Calculations on the recoil ejection of Ru from the surface of clean Ru(0001) surface after addition of 4.0 O/nm² (out-of-plane outward kick to Ru, recoil energy 9.804 eV, surface bonds 9 Ru-Ru and 1 Ru-O, 1.13 Å below the highest atom, 0.76 nm² cell, T 0 K, one MD run) with r²SCAN molecular dynamics yield a mag. moment on the Ru (atomic spheres, 13.74 fs) of 0.00 Bohr magnetons, a mag. moment on the Ru (atomic spheres, 25.51 fs) of 2.09 Bohr magnetons, a mag. moment on the Ru (atomic spheres, 40.89 fs) of 2.69 Bohr magnetons, a mag. moment on the Ru (atomic spheres, 58.16 fs) of 2.87 Bohr magnetons, a mag. moment on the Ru (atomic spheres, 76.16 fs) of 2.97 Bohr magnetons and a mag. moment on the Ru (atomic spheres, 97.16 fs) of 2.99 Bohr magnetons.